First-principles data

gaseous SnCl2(thf)⁺, doublet, cation of: dichloro(tetrahydrofuran)tin
functional: ωB97X-D3(BJ)
energy of zero-point vibrations: 3.325 eV

CuAl2 (space group I4/mcm), Na on Al's site, rich limits set by the pure elements or spontaneous vacancies, ignoring other compounds
functional: DFT (r2SCAN)
remark: not checked against measurements
Na impurity formation energy in the Cu-rich limit, referenced to bulk Na: 0.78 eV
Na impurity formation energy in the Al-rich limit, referenced to bulk Na: 1.02 eV

amorphous InGaZnO4 of low density (5.53 g/cm³), Ga atom (neighbours O at 1.83, 1.83 and 1.86 Å; H at 1.63 Å; nearest metal Zn at 3.09 Å; 1.63 Å from the defect) at an O vacancy holding two H (charge 0; as two H on metals; the missing O was bonded to 1 Ga and 2 Zn; nearest metals Zn at 1.7 Å, Ga at 2.2 Å, Zn at 2.6 Å, Zn at 3.3 Å and Ga at 3.7 Å)
functional: DFT (r2SCAN)
remark: not checked against measurements; a learned potential made the glass; includes a lasting rearrangement of the glass; with the core hole its sign may differ
Ga 1s XPS binding energy shift (initial-state approximation) referenced to the mean of all Ga sites in the defect-free film: -0.24 eV
initial-state gallium 1s core-electron binding energy minus that of the same atom without the defect: 0.43 eV

gas-phase dissociative ionization e⁻ + Mo(MeCp)(NO) → Mo(MeCp)⁺ + NO + 2 e⁻
functional: PBE0-D3(BJ)//ωB97X-D3(BJ)
remark: not checked against measurements; a ground state's spin is unsure
thermochemical threshold Eth(0 K): 9.15 eV

otherwise H-passivated Si(001)-2×1 surface, reaction Si2H6(g) → SiH3* + SiH3* (dissociative adsorption; SiH3 goes to the Sb atom and SiH3 to the Si atom) at the two atoms of one dimer (bare Si and bare Sb), 2.36 nm² surface cell
functional: r²SCAN+rVV10
remark: this method missed its lab check on barriers; other bonds change too; the surface rearranged as it relaxed
activation energy from the start of the reaction path: 0.74 eV
ETS relative to separated reactants: 0.48 eV
reverse activation barrier Ea(rev): 0.87 eV
max(Ej − Ei) over all states i and later states j of the reaction path: 0.74 eV

reaction Ir(C2H4)2(g) + e⁻ → Ir(C2H4)(g) + C2H4⁺(g) + 2e⁻
functional: ωB97M-V//ωB97X-D3(BJ)
remark: not checked against measurements
thermochemical threshold Eth(0 K): 12.46 eV

two-atom system of uncharged Rb and Nb in free space, lowest-energy state found, with respect to the isolated atoms
functional: scalar-relativistic Hartree-Fock
remark: not checked against measurements
potential energy of interaction with the atoms 0.3 Å apart: 9481.7 eV
potential energy of interaction with the atoms 0.35 Å apart: 6325.7 eV
potential energy of interaction with the atoms 0.4 Å apart: 4441.9 eV
potential energy of interaction with the atoms 0.45 Å apart: 3246.7 eV
potential energy of interaction with the atoms 0.5 Å apart: 2319.7 eV
potential energy of interaction with the atoms 0.6 Å apart: 1262.3 eV

the gas-phase ion-pair formation e⁻ + W(CO)4(NH3) → W(CO)3(NH3)⁻ + CO⁺ + e⁻
functional: B2GP-PLYP-D3(BJ)//ωB97X-D3(BJ)
remark: not checked against measurements
thermochemical threshold Eth(0 K): 14.89 eV

a parallel bilayer of MoSe2 midway between AbA BcB and AbA CaC stacking, sites lettered from the bottom, anions in capitals
functional: rev-vdW-DF2 in Quantum ESPRESSO on VASP's geometries
remark: not checked against measurements; sensitive to the choice of valence shells
ΔE_tot w.r.t. AbA BcB stacking: 14.57 meV per unit cell

α-As2Te3, tungsten atom occupying an arsenic lattice site, Wyckoff position 4i, 6-fold coordinated by Te, average bond length 2.87 Å
functional: G₀W₀@r²SCAN + r²SCAN+rVV10 relaxation energies
remark: spin-orbit coupling matters here, and is left out; less sure for a partly filled d or f shell; a charge may not be stable; not converged with the cell's size; not checked against measurements
E(3+/2+) - E_VBM: 0.23 eV

(NH2 + H)/Si(100)-(2×1) with one pair on every dimer and all pairs oriented alike along the row, band of the Mo-N stretch of NH bonded to Mo and Si (mixed with the Si-N stretch of NH bonded to Mo and Si; one mode per cell) at the reacting site after the step N-H* + MoO2Cl2 → N-MoO2Cl* + HCl, cell area 1.2 nm²
functional: r²SCAN+rVV10
remark: not checked against measurements; this method's intensities are noisy on Si and Ge, and weak ones by twofold or more; the product may have lower forms
infrared intensity per cell for polarization perpendicular to the surface: 70 km/mol

dipolar dissociation (DD) channel e⁻ + SbO2F → O⁻ + [SbOF]⁺ + e⁻ (gas phase)
functional: PBE0-D3(BJ)//ωB97X-D3(BJ)
remark: not checked against measurements
thermochemical threshold Eth(0 K): 10.84 eV

amorphous In-Ga-Zn-O (In:Ga:Zn = 5:1:6), O atom (bonded to 1 In and 3 Zn; 3.10 Å from the defect) at an O vacancy (charge +2; the missing O was bonded to 4 In; nearest metals In at 1.8 Å, In at 2.2 Å, In at 2.2 Å, In at 2.8 Å and In at 3.6 Å)
functional: DFT (r2SCAN)
remark: such values missed their lab check; a learned potential made the glass; includes a lasting rearrangement of the glass
C_Q(¹⁷O): -1.80 MHz
electric field gradient asymmetry parameter: 0.53

Co/Si-terminated CoSi(100) with adsorbed Co(CH2CHCH2)(CO)3
functional: detailed balance with unit sticking on rev-vdW-DF2
remark: this method missed its lab check on binding energies; some starts fell apart, so it may be short-lived
log10 of the rate constant for desorption in s⁻¹ at 200 °C: -1.3
log10 of the rate constant for desorption in s⁻¹ at 300 °C: 2.3
log10 of the rate constant for desorption in s⁻¹ at 400 °C: 4.8

oxidative reaction of CH3C(O)OOH with the Si–Si linkage of the silicon model cluster Si(OH)2F–SiH3 in aqueous medium, 3 more waters included explicitly, 1 mol dm⁻³ etchant, oxidation proceeds stepwise
functional: LC-ωPBE-D3(BJ)/SMD//B3LYP-D4
remark: this method missed its lab check
effective activation Gibbs energy at 25 °C (maximum rise above the lowest preceding minimum, reactants included): 83.1 kJ mol⁻¹
log₁₀(k_TST/s⁻¹) per bond (25 °C, [etchant] = 1 M): -1.8

ligand redistribution WOF4(g) + Al(CH3)3(g) → WO(CH3)F3(g) + Al(CH3)2F(g)
functional: transition-state theory with Eckart tunneling on ωB97M-V//ωB97X-D3(BJ)
remark: not checked against measurements; overstated, as the saddle lies below the reactants
decadic logarithm of the reaction rate constant in cm³ per molecule per second at 100 °C in the high-pressure limit: -10.0
decadic logarithm of the reaction rate constant in cm³ per molecule per second at 200 °C in the high-pressure limit: -10.9
decadic logarithm of the reaction rate constant in cm³ per molecule per second at 300 °C in the high-pressure limit: -11.6
decadic logarithm of the reaction rate constant in cm³ per molecule per second at 400 °C in the high-pressure limit: -12.0

non-crystalline Si3N4 with 4.3 surface NH2 and 4.3 surface NH per square nanometer, reaction [C5H7O2]* + Hf(NO3)4 → NO3* + [C5H7O2]Hf(NO3)3 at a full inhibitor layer of acetylacetone (enol) (bound by Hacac + NH2* → C5H7O2* + NH3; 3.4 per nm²), less one molecule per cell,, at a gas pressure of 10 Pa, in a 1.16 nm² simulation cell
functional: transition-state theory on optB88-vdW//r²SCAN+rVV10
remark: not checked against measurements; from a constrained structure, not a true saddle; its edge-sharing tetrahedra may be unusually reactive; one patch of a glass that a learned potential made; the separated products may be too high; the slab has a lower form; with estimated vibrations
log10 of the net rate per site in s⁻¹ at 150 °C, ignoring competing reactions: -20.2
log10 of the net rate per site in s⁻¹ at 250 °C, ignoring competing reactions: -14.0
log10 of the net rate per site in s⁻¹ at 350 °C, ignoring competing reactions: -11.9

O interstitial in amorphous Ga2O3, peroxo species when q = 0, r(O–Ga) = 1.97, 1.98 Å and, for the partner atom, r(O′–Ga) = 1.94, 1.95 Å
functional: DFT (r2SCAN)
remark: a learned potential made the glass; not checked against measurements, and a related check on crystals missed; a single hole may be bound too weakly; one site in one model
E_CBM - E(0/1−): 1.32 eV
E_CBM - E(1−/2−): 1.49 eV
E(0/1−) - E_VBM: 1.09 eV
E(1−/2−) - E_VBM: 0.92 eV

second transition state in the aqueous cleavage of the Si-Si bond of Si(OSiH3)3-SiH3 (a cluster model of silicon under its native oxide) by F⁻, 3 further explicit waters, etchant at 1 mol/L, associative path; at this point: Si-Si breaks
functional: B3LYP-D4/C-PCM
Si-Si bond distance (bond to the leaving group): 3.167 Å
magnitude of the unstable-mode frequency: 113 1/cm

gas-phase dissociative ionization e⁻ + SiF2(NHMe) → SiF(NHMe)⁺ + F + 2 e⁻
functional: B2GP-PLYP-D3(BJ)//ωB97X-D3(BJ)
remark: not checked against measurements
thermochemical threshold Eth(0 K): 13.44 eV

amorphous In-Ga-Zn oxide (In:Ga:Zn = 4:1:1), 12 Zn atoms, defect-free, quenched sample 4
functional: HSE06 on r²SCAN geometries
remark: such values missed their lab check; a learned potential made the glass
overall mean magnitude of the ⁶⁷Zn NMR quadrupolar coupling C_Q: 22.4 MHz
average absolute nuclear quadrupole coupling constant (C_Q) of ⁶⁷Zn for the 6 sites with 4-fold oxygen coordination: 24.4 MHz
average absolute nuclear quadrupole coupling constant (C_Q) of ⁶⁷Zn for the 6 sites with 5-fold oxygen coordination: 20.4 MHz

clean (111) surface of copper, H2O adsorbed on a full inhibitor layer of ethanethiol (bound by EtSH → C2H5S* + ½ H2; 6.1 per nm²), at a gas pressure of 10 Pa, in a 1.48 nm² simulation cell
functional: transition-state theory on r²SCAN+rVV10
remark: this method missed its lab check on layers' densities and losses
log10 θeq of the intact molecule at 250 °C, neglecting reactions: -8.1

•Si≡Si_3 centre near the interface of Si(001)/SiO2/HfO2, 0.6 Å into the Si from interface 4, the lower (001) face of Si against SiO2, total charge 0, reaction: Si-H → bare Si + H on a nearby anion
functional: HISS
remark: one path at one site in one model; the products have a lower arrangement; the same calculation in HSE06 missed its lab check
backward barrier: 0.16 eV
reaction energy, ΔE: 2.27 eV

interstitial Mo in amorphous W39Si23N38, largest interstitial voids as initial sites, relaxed, arithmetic mean over sites
functional: DFT (r2SCAN)
remark: a learned potential made the glass
net atomic charge of Mo at its resting site from Bader analysis: 0.96 e
atomic volume of Mo at its relaxed site from Bader analysis: 14.2 Å³
Mo magmom, relaxed site: 0.0 μB
minimum interatomic distance to Mo at its resting site: 2.08 Å

wurtzite-structure AlN containing 2.08 at.% lithium and 4.17 at.% titanium relative to total cations, no applied stress, one SQS realization with cell contents Al45Ti2LiN48
functional: DFT-PBEsol
remark: the same calculation in r2SCAN+rVV10 missed its lab check
thickness coupling coefficient kt²: 8.9 %

gaseous PHF2, name: difluorophosphine
functional: ωB97M-V without VV10//ωB97X-D3(BJ)
total dipole moment: 1.34 D
isotropic static electronic polarizability: 4.05 Å³

cubic Li2AgSn (space group #225), at the r2SCAN equilibrium geometry
functional: r²SCAN with spin–orbit coupling
remark: the lattice has imaginary phonons at 295 K in one or more functionals
specific Sharvin conductance, (001) plane: 0.676 ×10¹⁵ S/m²
specific Sharvin conductance, (110) plane: 0.710 ×10¹⁵ S/m²
specific Sharvin conductance, (111) plane: 0.722 ×10¹⁵ S/m²

amorphous In-Ga-Zn-O (In:Ga:Zn = 2:1:2), O atom (neighbours Ga at 1.80 Å (which has 4 O), In at 2.11 Å (5 O), In at 2.17 Å (5 O); 1.6 Å from the defect) at an O vacancy (charge +2; the missing O was bonded to 2 In, 1 Ga and 1 Zn; nearest metals Zn at 2.0 Å, Ga at 2.4 Å, In at 2.4 Å, In at 2.4 Å and Zn at 3.2 Å)
functional: DFT (r2SCAN)
remark: such values missed their lab check; a learned potential made the glass; includes a lasting rearrangement of the glass
C_Q(¹⁷O): 3.90 MHz
electric field gradient asymmetry parameter: 0.77

α-In2Se3-like monolayer Ga2Se3, at -4% biaxial strain, uniform polarization reversal at fixed lattice, starting with the fourfold metal below and sixfold above, s is the path length over all atoms
functional: r²SCAN+rVV10
remark: not checked against measurements
energy relative to the start at s = 2.01 Å: 102.8 meV per 5-atom cell
energy relative to the start at s = 2.23 Å: 102.6 meV per 5-atom cell

wurtzite-structure GaN containing 4.17 at.% zinc and 4.17 at.% tin relative to total cations, no applied stress, one SQS realization with cell contents Ga44Zn2Sn2N48
functional: hybrid DFT (HSE06)
remark: not checked against measurements
thickness coupling coefficient kt²: 1.8 %

amorphous In-Ga-Zn-O (In:Ga:Zn = 1:3:6), O atom (bonded to 4 Zn; 3.35 Å from the defect) at an O vacancy (charge 0; the missing O was bonded to 1 Ga and 2 Zn; nearest metals Ga at 1.5 Å, Zn at 1.6 Å, Zn at 2.6 Å, Ga at 2.9 Å and Zn at 3.7 Å)
functional: HSE06 on r²SCAN geometries
remark: such values missed their lab check; a learned potential made the glass; includes a lasting rearrangement of the glass
C_Q(¹⁷O): -2.94 MHz

amorphous In-Zn oxide (In:Zn = 1:1), Zn atom (bonded to 4 O; 2.05 Å from the defect) at an O vacancy (charge +2; the missing O was bonded to 2 In and 2 Zn; nearest metals Zn at 2.1 Å, In at 2.3 Å, In at 2.5 Å, Zn at 3.0 Å and Zn at 3.1 Å)
functional: DFT (r2SCAN)
remark: such values missed their lab check; a learned potential made the glass
⁶⁷Zn quadrupole coupling constant (C_Q): -17.2 MHz
electric field gradient asymmetry parameter: 0.51